Simulation summary

We ran r2SCAN on tetragonal Bi2Nb9O7 (I4mm, No. 107) and found that its calculated E_gap is 0.00 eV.